DFT results

monoclinic Sr4SnPbS6 (space group C2) by BLYP -> hole mass (harmonic mean over directions) 1.254 m_e
A15 Cr3Rh, substitutional nickel impurity at the chromium site, 1-in-24 replacement by DFT-HSE06 (remark: doubtful: the cells may differ in a second way, such as a distortion that only some of them made, so their differences needn't come from the stated change) -> density of states within about 0.4 eV of the Fermi level 0.746 states/eV per atom